Crystal  Space group  Case  Method  Remark  Result
NiRu3  #12  -  DFT (r2SCAN)  -  density 11.66 g/cm^3; average nearest-neighbor distance 2.606 Å; lattice parameter a 8.734 Å; unit-cell parameter b 2.644 Å; unit-cell parameter c 4.530 Å; cell angle beta (conventional cell) 99.82 °
KAuO2 (potassium aurate)  #63  +0.75% biaxial strain in the (001) plane  DFT (r2SCAN)  -  E_strained − E_unstrained 0.455 meV per atom; mean biaxial stress (tension positive) 0.502 GPa
SrCaCl4  P4/nmm  2 + 2 superlattice  DFT (r2SCAN)  doubtful  me* 0.88 mₑ
D022 vanadium trialuminide  -  -  DFT (LDA)  -  lowest zone-center optical phonon frequency (negative if imaginary) 229.5 cm⁻¹
NiSi (nickel monosilicide)  #71  -  MACE-MPA-0 (machine-learned potential)  doubtful: it relaxed to a cell whose proportions differ from the given one's by over 8%  lowest zone-center optical phonon frequency (negative if imaginary) -35.25 cm⁻¹
LaCu2InO4  #164  -1.5% biaxial strain in the (0001) plane  AM05  -  E_strained − E_unstrained 3.723 meV per atom; mean biaxial stress (tension positive) -2.309 GPa
KTlI2  #160  +1.5% uniaxial strain along [11-20]  r2SCAN+SOC  -  atomic volume 44.6 Å3/atom
V3In  #223  -  MS-PBEl  -  atomic volume 15.2 Å3/atom